An O atom (bonded to 2 Ga and 1 Zn; 2.93 Å from the defect) at an O vacancy (charge +2; the missing O was bonded to 1 In, 1 Ga and 2 Zn; nearest metals Ga at 2.2 Å, In at 2.4 Å, Zn at 2.7 Å, Zn at 2.9 Å and Ga at 3.3 Å) in amorphous InGaZnO4 generated with a cooling rate of 270 K/ps was studied in DFT-r2SCAN (remark: such values missed their lab check; a learned potential made the glass), where its quadrupole coupling C_Q of ¹⁷O equals 5.42 MHz and its field-gradient asymmetry η equals 0.83.